Computed values

Calculations on an O atom (bonded to 1 In and 2 Zn at 1.87 to 2.05 Å) in low-density non-crystalline InGaZnO4 (mass density 4.75 g/cm³) (defect-free, quenched sample 3) with r2SCAN (remark: such values missed their lab check; a learned potential made the glass) yield an oxygen-17 quadrupolar coupling C_Q of 5.14 MHz and an EFG asymmetry parameter η of 0.10.